{"compound": "EuSrS2", "space_group": "P4/mmm", "method": "SevenNet-0 (machine-learned potential)", "ΔH_f [eV per atom]": -2.1}
{"compound": "CdSnMg2S4", "space_group": "P4/mmm, No. 123", "method": "GGA-PBEsol", "ΔH_f [eV per atom]": -0.9}
{"compound": "TaNb2VO10", "space_group": "P4mm", "method": "GGA-PBEsol", "ΔH_f [eV per atom]": -2.5}
{"compound": "Ni3CoHf6Si6", "space_group": "Cm, No. 8", "method": "PW91", "remark": "doubtful: it includes the strain energy of another functional's geometry", "ΔH_f [eV per atom]": -0.8}
{"compound": "HgMg4O5", "space_group": "R-3m, No. 166", "method": "GGA-PBEsol", "remark": "doubtful: it includes the strain energy of another functional's geometry", "ΔH_f [eV per atom]": -2.3}
{"compound": "rocksalt tantalum monocarbide", "method": "LDA", "remark": "doubtful", "ΔH_f [eV per atom]": -0.7, "experiment": "formation enthalpy = -143.6 kJ/mol, or -0.7442 eV/atom (298 K)"}
{"compound": "BiPb2ScO6", "space_group": "Fm-3m, No. 225", "method": "MACE-MPA-0 (machine-learned potential)", "ΔH_f [eV per atom]": -1.7}
{"compound": "GeSi3O8", "space_group": "C2, No. 5", "method": "GGA-PBEsol", "ΔH_f [eV per atom]": -2.6}
{"compound": "Mo3WS8", "space_group": "Imm2, No. 44", "method": "vdW-DF-C09", "remark": "doubtful: it includes the strain energy of another functional's geometry", "ΔH_f [eV per atom]": -1.3}
{"compound": "SnSiGe2", "space_group": "Pm", "system": "Pm order with 44% unlike pairs", "method": "PET-MAD-S 1.6 (machine-learned potential)", "ΔH_f [eV per atom]": 0.1}
{"compound": "Ru5Nb3MoTi", "space_group": "Pm, No. 6", "method": "GGA-PBE", "ΔH_f [eV per atom]": -0.3}
{"compound": "sodium metasilicate", "space_group": "Cmc2_1, No. 36", "method": "MACE-MPA-0 (machine-learned potential)", "ΔH_f [eV per atom]": -2.5, "experiment": "formation enthalpy = -372.06 kcal/mol (298 K, crystalline, from the elements)"}
{"compound": "LuBaLiTeO6", "space_group": "F-43m, No. 216", "method": "GGA-PBE", "remark": "doubtful", "ΔH_f [eV per atom]": -2.1}
{"compound": "Hg4SSe3", "space_group": "P3m1, No. 156", "method": "GGA-PBEsol", "ΔH_f [eV per atom]": -0.2}
{"compound": "SnCdS2", "space_group": "P4/nmm, No. 129", "method": "MACE-MPA-0 (machine-learned potential)", "remark": "doubtful: it includes the strain energy of another functional's geometry", "ΔH_f [eV per atom]": -0.3}
{"compound": "InKAg2F6", "space_group": "Fm-3m, No. 225", "method": "PBE+D3(BJ)", "remark": "doubtful: it includes the strain energy of another functional's geometry", "ΔH_f [eV per atom]": -1.8}
{"compound": "Ba2BiTaO6", "space_group": "P4/mmm", "method": "GGA-PBEsol", "ΔH_f [eV per atom]": -2.5}
{"compound": "VHfSiGe", "space_group": "Pmm2, No. 25", "method": "GGA-PBEsol", "ΔH_f [eV per atom]": -0.3}
{"compound": "gallium vanadate", "space_group": "I-4m2, No. 119", "method": "GGA-PBEsol", "remark": "doubtful: it includes the strain energy of another functional's geometry", "ΔH_f [eV per atom]": -2.0}
{"compound": "CaTiMn4Si4", "space_group": "C2/m", "method": "PET-OMat-S (machine-learned potential)", "ΔH_f [eV per atom]": -0.4}
{"compound": "Sr4As2O", "space_group": "I4/mmm, No. 139", "method": "MACE-MPA-0 (machine-learned potential)", "ΔH_f [eV per atom]": -1.7}
{"compound": "CdZnS2", "space_group": "R3m", "method": "LDA", "ΔH_f [eV per atom]": -0.8}
{"compound": "AlTaSe4", "space_group": "P-6m2", "method": "rev-vdW-DF2", "ΔH_f [eV per atom]": -0.6}
{"compound": "In2ScYN4", "space_group": "I4/mmm, No. 139", "method": "GGA-PBE", "ΔH_f [eV per atom]": -0.7}